DFT results

bixbyite In$_{2}$O$_{3}$ (Ia-3), vacancy–Mo defect pair (VIn–MoIn), 0 charge state, at the In site coordinated by 6 O (2.18 Å) and the one coordinated by 6 O (2.13–2.23 Å); r²SCAN; Bader charge of O (mean over 2 atoms 3.0 Å from the defect's centre) -1.23 e; Bader charge of O (one atom 3.5 Å from the defect's centre) -1.20 e; Bader charge of O (mean over 2 atoms 3.9 Å from the defect's centre) -1.25 e; Bader charge of In (mean over 2 atoms 4.4 Å from the defect's centre) 1.94 e; Bader charge of In (one atom 5.0 Å from the defect's centre) 1.94 e
beta-Ga$_{2}$O$_{3}$ (C2/m), S–Mg defect pair (SO–MgGa), charge state +3, O site with 3 Ga neighbours at 1.84–1.94 Å and Ga site with 6 O neighbours at 1.94–2.07 Å; r²SCAN; Bader charge of O (one atom 3.6 Å from the defect's centre) -1.27 e; Bader charge of Ga (one atom 4.1 Å from the defect's centre) 2.00 e; Bader charge of Ga (one atom 4.6 Å from the defect's centre) 1.98 e
Ti$_{3}$AlC–monoclinic HfO$_{2}$–Ti$_{3}$AlC junction with all three layers (001)-oriented, O atom (bonded to 1 Al at 1.82 Å and 2 Hf at 2.06 to 2.10 Å; bonded to the added Al; 1.8 Å into the monoclinic HfO2(001) from the electrode's outer plane) at Al on Ti's site (in the electrode's outer plane) in a stack; r²SCAN (remark: one small model of the interface; the stack's own moments are left out); Bader charge of O (ground state) -1.54 e; gain of electrons on the atom with a core hole (in the bands within about 1 eV of the Fermi level) -0.01
surface-hydroxylated m-ZrO$_{2}$(-111) (4.5 OH_br/nm²), surface O atom (bonded to Zr, and to Ta of the adsorbate; accepting an H bond from O; 0.3 Å above the adsorbate-free surface's top heavy atom) beside the adsorbed product of the step O-H* + Ta(NtBu)(NEt2)3 → O-Ta(NtBu)(NEt2)2* + HNEt2, coverage 0.75 × 10¹⁴ cm⁻²; r²SCAN on r²SCAN+rVV10 geometries (remark: the product may have lower forms); Bader charge of O (ground state) -1.20 e; Bader charge of O (with the core hole, counting its charge) -0.75 e
β-Si3N4(0001) with 6.0 Si-H and 6.0 NH per nm², O atom (in OH; bonded to H, and to Si of the surface; donating an H bond to N) of reacted O3 (split into OH (with H from the slab, on Si), O (on Si) and O (on N)), coverage 0.67 × 10¹⁴ cm⁻²; r²SCAN on r²SCAN+rVV10 geometries (remark: other products may be lower); Bader charge of O (ground state) -1.47 e; Bader charge of O (with the core hole, counting its charge) -1.07 e; adsorbate's gain of Bader electrons with the core hole (which overstates the charge transfer) 0.21
ordered Hf$_{0.5}$Zr$_{0.5}$O$_{2}$ (Pc), Ga–Ga defect pair (GaHf–GaHf), polar orthorhombic phase, Hf and Zr in alternate (001) planes, charge -2, atom: O with 1 Ga at 1.92 Å and 2 Zr at 2.02 to 2.16 Å, 1.9 Å from the defect; r²SCAN; Bader charge of O (ground state) -1.28 e; change in the Bader charge of O (from the perfect crystal) 0.07 e
NH$_{2}$/H-terminated GaN(10-10) (one NH$_{2}$ on each top-layer Ga, one H on each top-layer N), O atom (bonded to Mo; accepting an H bond from N; one of 2 alike) of intact adsorbed MoO2Cl2, coverage 1.01 × 10¹⁴ cm⁻²; r²SCAN on r²SCAN+rVV10 geometries; Bader charge of O (ground state) -0.88 e; range of the initial-state O 1s shifts over the like atoms (highest less lowest) 0.06 eV
α-quartz SiO$_{2}$, Zr–Mg defect pair (ZrSi–MgSi), net charge -2 e; r²SCAN; Bader charge of O (one atom 3.3 Å from the defect's centre) -1.49 e; Bader charge of Si (one atom 3.4 Å from the defect's centre) 3.21 e; Bader charge of Si (one atom 3.7 Å from the defect's centre) 3.22 e; Bader charge of Si (one atom 3.8 Å from the defect's centre) 3.20 e; Bader charge of Si (one atom 3.9 Å from the defect's centre) 3.20 e; Bader charge of Si (one atom 4.1 Å from the defect's centre) 3.21 e
Mo(110) (clean surface), O atom (bonded to C and Ru) of intact adsorbed Ru(acac)3, coverage 0.65 × 10¹⁴ cm⁻²; r²SCAN on r²SCAN+rVV10 geometries (remark: partly dissociated, with a bond stretched by over 18%; at best metastable, as a reacted form is lower; a charge-transfer final state, so the main line may lie higher); Bader charge of O (with the core hole, counting its charge) -0.73 e; adsorbate's gain of Bader electrons with the core hole (which overstates the charge transfer) 0.93
monoclinic HfO2 (P21/c), Mg on Hf's site next to interstitial Cu, charge -1, atom: O with 2 Hf at 2.02 to 2.11 Å, 1 Mg at 2.10 Å and 1 Cu at 2.16 Å, 2.1 Å from the defect; r²SCAN; Bader charge of O (ground state) -1.33 e; change in the Bader charge of O (from the perfect crystal) -0.03 e
α-Al2O3 (R-3c), interstitial Pt, charge +4; r²SCAN (remark: metastable, as the same atoms form a lower defect); Bader charge of O (mean over 6 atoms 2.0 Å from the defect's centre) -1.37 e; Bader charge of Al (mean over 2 atoms 2.4 Å from the defect's centre) 2.49 e; Bader charge of Al (mean over 6 atoms 2.9 Å from the defect's centre) 2.51 e; Bader charge of O (one atom 3.3 Å from the defect's centre) -1.67 e
A-type La$_{2}$O$_{3}$, Zr–Ge defect pair (ZrLa–GeLa), charge +2, atom: O with 1 Ge at 1.81 Å, 1 Zr at 2.20 Å and 2 La at 2.55 Å, 1.8 Å from the defect; r²SCAN; Bader charge of O (ground state) -1.39 e; change in the Bader charge of O (from the perfect crystal) -0.02 e
Ti$_{2}$CN (I4$_{1}$/amd), migration of the O interstitial, relaxed state O sitting on a N site, N expelled, highest saddle for 3D migration, O surrounded by 2 C, 4 Ti and 1 N; r²SCAN; Bader charge of O -1.07 e; Bader volume of O 7.2 Å³
orthorhombic Hf0.5Zr0.5O2 between TiN(111) electrodes, O atom (bonded to 2 Zr at 1.99 to 2.15 Å and 1 Ti at 2.09 Å; 3.0 Å from the defect's centre; 1.9 Å into the orthorhombic Hf0.5Zr0.5O2 from the electrode's outer plane that the polarization points towards) at interstitial H (1.8 Å into the orthorhombic Hf0.5Zr0.5O2 from the electrode's outer plane that the polarization points towards) in a stack; r²SCAN (remark: one small model of the interface; the stack's own moments are left out); Bader charge of O (ground state) -1.35 e; gain of electrons on the atom with a core hole (in the bands within about 1 eV of the Fermi level) -0.01
Ge(100)-2×1 surface saturated with H–Ge–Ge–OH dimers, all oriented the same way within a row, surface O atom (bonded to H and Ge, and to Ga of the adsorbate; 0.1 Å below the adsorbate-free surface's top heavy atom) beside the adsorbed product of the step O-H* + GaMe3 → O-GaMe2* + CH4, coverage 0.78 × 10¹⁴ cm⁻²; r²SCAN on r²SCAN+rVV10 geometries (remark: the product may have lower forms); Bader charge of O (ground state) -1.27 e; Bader charge of O (with the core hole, counting its charge) -0.80 e
zircon-type ZrSiO$_{4}$, H–vacancy defect pair ($\mathrm{H_{i}}$–$\mathrm{V_{Zr}}$), net charge -3 e; r²SCAN; Bader charge of O (one atom 3.8 Å from the defect's centre) -1.49 e; Bader charge of Zr (one atom 4.1 Å from the defect's centre) 2.73 e
wurtzite (B4) ZnO with a bare (10-10) surface, surface O atom (bonded to Zn, and to Si of the adsorbate; 1.3 Å above the adsorbate-free surface's top heavy atom) beside the adsorbed product of the step SiH3* → SiH2* + H* (earlier: SiH3(NiPr2) dissociates at its bond to NiPr2), coverage 0.75 × 10¹⁴ cm⁻²; r²SCAN on r²SCAN+rVV10 geometries (remark: the product may have lower forms); Bader charge of O (ground state) -1.49 e; Bader charge of O (with the core hole, counting its charge) -0.86 e
Mo(110)/a-SiO$_{2}$/Mo(110) stack with 1.8 extra O atoms per nm², O atom (bonded to 1 Si at 1.57 Å and 1 La at 2.24 Å with an angle of 120°; bonded to the added La; 3.5 Å into the amorphous SiO2 from the electrode's outer plane) at La on Si's site (3.9 Å into the amorphous SiO2 from the electrode's outer plane) in a stack; r²SCAN (remark: one small model of the interface; the stack has a lower, rebuilt form; includes a wider rearrangement of the stack; atoms move off their sites); Bader charge of O (ground state) -1.52 e; gain of electrons on the atom with a core hole (in the bands within about 1 eV of the Fermi level) -0.01
non-crystalline InGaZnO$_{4}$ carrying 6.9 OH per nm² of surface, surface O atom (bonded to Ga, and to Mo of the adsorbate; 0.6 Å below the adsorbate-free surface's top heavy atom) beside the adsorbed product of the step O-MoF5* + H2O → O-MoF4(OH)* + HF (earlier: MoF6 binds at O-H and loses F as HF), coverage 0.86 × 10¹⁴ cm⁻²; r²SCAN on r²SCAN+rVV10 geometries (remark: one small patch, and a learned potential made the glass; the surface is metastable, as it has a lower form; the product may have lower forms; less sure, as electrons probably drifted into a level that the hole pulls down); Bader charge of O (with the core hole, counting its charge) -0.66 e
Si0.5Ge0.5(100), with OH on each dimer's Si and H on its Ge, on alternate sides of the row, surface O atom (bonded to Si, and to Al of the adsorbate; level with the adsorbate-free surface's top heavy atom) beside the adsorbed product of the step O-H* + AlMe3 → O-AlMe2* + CH4, coverage 0.82 per nm²; r²SCAN on r²SCAN+rVV10 geometries (remark: one random arrangement of the alloy; the product may have lower forms); Bader charge of O (ground state) -1.64 e; Bader charge of O (with the core hole, counting its charge) -0.94 e